DFT results

Within SevenNet-0+D3(BJ) (machine-learned potential), HfZrTi2O8 in C222 (remark: doubtful: the cell and its end members may not have kept one structure) is found to have an enthalpy of mixing ΔH_mix from the I-4m2 end members HfTiO₄ and ZrTiO₄ of -0.073 meV per atom.